Simulation summary

We ran r2SCAN+D3(BJ) on a neutral missing O atom (site 1 of 2) in La4Cu3S4O4 (space group Fmm2, no. 42) (30-atom cell) and found that its electronic density of states near the Fermi level (within about 0.4 eV) is 0.007 states/eV per atom. When a neutral missing C atom (site 2 of 3) in Ti4VAl2C3 (space group R3m, no. 160) (40-atom cell) is calculated with DFT-PBEsol, the electronic density of states near the Fermi level (within about 0.4 eV) is 0.457 states/eV per atom. We ran DFT-HSE06 on Hf2V2C3 (space group C2/m, no. 12) and found that its electronic density of states near the Fermi level (within about 0.4 eV) is 0.286 states/eV per atom. We ran DFT-r2SCAN on a Cd-on-Hf substitution in 1T-HfTe2 (1 in 9) and found that its electronic density of states near the Fermi level (within about 0.4 eV) is 0.276 states/eV per atom. When TaPt2Se4STe (space group Cm, no. 8) is calculated with vdW-DF3-opt1, the electronic density of states near the Fermi level (within about 0.4 eV) is 0.356 states/eV per atom. We ran DFT-HSE06 on Ti2WSi2 (space group P4/mbm) and found that its electronic density of states near the Fermi level (within about 0.4 eV) is 0.323 states/eV per atom. We ran r2SCAN+D3(BJ) on a Nb-on-Ti substitution (next to 8 Rh and 4 Ti) in Ti3IrRh2 (space group P4/mmm, no. 123) (1 in 12) and found that its electronic density of states near the Fermi level (within about 0.4 eV) is 0.890 states/eV per atom. We ran HISS on an Al-on-Ga substitution in Ta4GaTe4Se4 (space group F-43m, no. 216) (1 in 4) and found that its electronic density of states near the Fermi level (within about 0.4 eV) is 0.533 states/eV per atom.